{"compound": "Mo2C", "space_group": "Pbcn", "system": "Ru on C's site, rich limits set by the pure elements or spontaneous vacancies, ignoring other compounds", "method": "optB86b-vdW on r2SCAN geometries", "remark": "not checked against measurements", "solution energy (Mo-rich, Ru from bulk Ru) [eV]": 4.58, "solution energy (C-rich, Ru from bulk Ru) [eV]": 5.14}
{"compound": "Os", "space_group": "P63/mmc", "system": "free-standing 0.87 nm diameter [10-10] nanowire, 20 atoms per repeat, 300 K, current along the wire", "method": "PBEsol on rescaled r2SCAN geometries", "remark": "not checked against measurements; functionals differ widely on its moments", "ballistic conductance (Fermi level shifted by -0.2 eV) [G₀]": 6.74, "ballistic conductance (Fermi level shifted by -0.1 eV) [G₀]": 6.28, "ballistic conductance (Fermi level shifted by +0.1 eV) [G₀]": 5.70, "ballistic conductance (Fermi level shifted by +0.2 eV) [G₀]": 7.45}
{"compound": "rock salt magnesium monoxide", "system": "fluorine at the oxygen position (FO), charge +1, no free-carrier scattering", "method": "PBEsol (partly with r2SCAN force constants) + T-matrix and Boltzmann transport", "remark": "the same calculation in r2SCAN missed its lab check on dopants that give free carriers; the defect's scattering is probably a little low", "lattice thermal conductivity at 300 K (1e17 defects/cm³) [W/(m K)]": 54.2, "lattice thermal conductivity at 300 K (1e18 defects/cm³) [W/(m K)]": 54.2, "lattice thermal conductivity at 300 K (1e19 defects/cm³) [W/(m K)]": 53.6, "lattice thermal conductivity at 300 K (1e20 defects/cm³) [W/(m K)]": 49.2, "lattice thermal conductivity at 300 K (1e21 defects/cm³) [W/(m K)]": 33.9}
{"compound": "rhombohedral molybdenum(IV) sulfide", "system": "antimony at the sulfur position (SbS), on the 3a site with 3 Mo neighbours at a mean 2.40 Å", "method": "r2SCAN+rVV10", "Bader charge of the Sb atom (defect charge -1) [e]": 0.17}
{"compound": "gaseous RuH2F⁺", "system": "quintet, rearranged, cation of: fluorodihydridoruthenium", "method": "r2SCAN-D4//ωB97X-D3(BJ)", "electronic energy of the triplet relative to the quintet [eV]": 0.25}
{"compound": "AlN(10-10), with one NH2 on each top Al and one H on each top N", "system": "band of the symmetric N-H stretch of weakly hydrogen-bonded NH2 bonded to Al (6 modes per cell) at the reacting site before the step N-H* + MoO2Cl2 → N-MoO2Cl* + HCl, 0.9 nm² cell", "method": "rev-vdW-DF2", "harmonic wavenumber (intensity-weighted mean) [cm-1]": 3328}
{"compound": "aqueous conversion of [Sr(C5H7O2)(H2O)6]⁺ (dodecahedral, singlet, ligand bound by 2 carbonyl O) to [Sr(C5H7O2)(H2O)7]⁺ (tricapped trigonal prismatic, singlet, ligand bound by 2 carbonyl O)", "system": "balanced by liquid water; ligand, in any protonation state: acetylacetonate", "method": "PBE0-D3(BJ)/SMD//B3LYP-D4 with no outer waters", "remark": "not checked against measurements", "standard Gibbs energy change at 25 °C [kJ/mol]": 12.1}
{"compound": "amorphous In-Zn-O with In:Zn = 1:3", "system": "Zn atom (bonded to 5 O at 2.01 to 2.15 Å) (the higher in coupling of 2 such), defect-free, quenched sample 2", "method": "HSE06 on r2SCAN geometries", "remark": "such values missed their lab check; a learned potential made the glass", "quadrupole coupling C_Q of ⁶⁷Zn [MHz]": 27.1}